First-principles data

Nd2NiPtO6 (P21/c) / DFT (r2SCAN) (remark: 4f moments left out) / largest site-resolved magnetic moment: 1.58 μB / magnetization: 0.00 T / FM stabilisation energy against the most favourable competing order: -2 meV per magnetic atom
CrGe3 (P-3m1) / DFT (r2SCAN) / largest site-resolved magnetic moment: 2.91 μB / magnetization: 0.00 T / absolute DOS spin polarization at E_F: 0.00 %
TiO (P-62m) / r²SCAN+U / largest site-resolved magnetic moment: 0.56 μB / magnetization: 0.00 T / absolute DOS spin polarization at E_F: 0.00 % / FM stabilisation energy against the most favourable competing order: -22.9 meV per magnetic atom
Mn2Co4Ga (Pmmn) / DFT (r2SCAN) / largest site-resolved magnetic moment: 3.30 μB / magnetization: 1.64 T / absolute DOS spin polarization at E_F: 8 % / FM stabilisation energy against the most favourable competing order: 9 meV per magnetic atom